Simulation summary

Within HSE06+D3(BJ), an O vacancy near the interface of amorphous Al2O3 on monolayer MoS2 (3.8 Å into the amorphous Al2O3 from interface 2, at a site bonded to 3 Al) (remark: one site in one model; one charge is only metastable; not converged with the cell's size; this method missed its lab check; includes rebonding) is found to have a vertical level above valence band of monolayer MoS2 (charge 0 to +1) of 0.24 eV, a relaxation energy after the vertical transition (charge 0 to +1) of 2.21 eV and a mass-weighted displacement ΔQ between the charge states (+1/0) of 14.4 amu^½ Å.